With r²SCAN+rVV10, we obtain for the MgCu2SiTe4 (001) surface in No. 121 an ionization potential (IP) of 4.87 eV.

With DFT (r2SCAN), we obtain for an AgHg$_{2}$AlSe$_{4}$(001) slab in I$\bar{4}$2m an ionization potential (IP) of 5.59 eV.

Calculations on the (010) surface of Co2Ge3O8 in Pmn21 with DFT (r2SCAN) yield an ionization potential (IP) of 6.02 eV.

With DFT (r2SCAN), we obtain for a Lu$_{4}$Zr$_{3}$O$_{12}$(111) slab in P$\bar{1}$ an ionization potential (IP) of 6.34 eV.

With r²SCAN+rVV10, we obtain for a Ba$_{2}$Cd$_{2}$As$_{3}$(10$\bar{1}$) slab in C2/m an ionization potential (IP) of 3.39 eV.

Calculations on an InAsTe$_{3}$(100) slab in P2$_{1}$/c with DFT (r2SCAN) yield an ionization potential (IP) of 4.92 eV.

Calculations on an arsenopyrite-type RuAsS(100) slab with r²SCAN+rVV10 yield an ionization potential (IP) of 5.46 eV.

Calculations on a CaBeSe$_{2}$(100) slab in Fdd2 with DFT (r2SCAN) yield an ionization potential (IP) of 5.07 eV.

Calculations on the (10-2) surface of ScTa3O9 in P21/m with DFT (r2SCAN) yield an ionization potential (IP) of 7.23 eV.

With DFT (r2SCAN), we obtain for a Ba$_{2}$Cu$_{2}$O$_{3}$(111) slab in C2/m an ionization potential (IP) of 3.48 eV.

With DFT (r2SCAN), we obtain for the (101) surface of NaLiMgCl4 in Imma an ionization potential (IP) of 6.75 eV.

With DFT (r2SCAN), we obtain for a tetrasulfur dinitride(100) slab in P4$_{2}$nm an ionization potential (IP) of 5.54 eV.